1. Sc6RhN4 [I4/mmm]: r2SCAN, quasi-harmonic to first order r2SCAN Grüneisen parameter γ at 300 K 1.53
2. CdAl2S4 [Imma]: r2SCAN, quasi-harmonic to first order r2SCAN Grüneisen parameter γ at 300 K 0.38, thermal pressure coefficient αK_T at 300 K calculated with r²SCAN 0.56 MPa/K